Calculated properties

Within DFT-LDA, Sc2CoSnO6 in R3, rhombohedral is found to have a largest spin moment on one atom of 2.543 μB. Within r²SCAN, Rb2CdNiF6 in Fm-3m, cubic (remark: not the ground state) is found to have a largest spin moment on one atom of 1.755 μB.